First-principles data

| crystal | case | theory | remark | ω_harm [cm^-1] |
|---|---|---|---|---|
| Q³ α-cristobalite SiO2(101) surface (4.9 SiOH nm⁻²) | band of the bend of OH bonded to Si (mixed with the Si-O stretch of OH bonded to Si; motion of the slab's own bonds; the 3rd highest in wavenumber of 3 such; one mode per cell) at the reacting site before the step Mg-O-H* + HfCl4 → Mg-O-HfCl3* + HCl (earlier: MgCp2 binds at O-H and loses Cp as CpH, then H2O replaces the grafted group's Cp with OH, releasing CpH), in-plane cell area of 1.6 nm² | r2SCAN+rVV10 | such values missed their lab check in r2SCAN+rVV10; other bonds also changed, which the equation doesn't show | 951 |